Computed values

Within r2SCAN+rVV10, MgPbF$_6$ in R-3 (remark: or more) is found to have an energy separation to the next conduction band at the CBM of 5.00 eV and a minimum energy separation to the next conduction band for states near the CBM of 5.00 eV.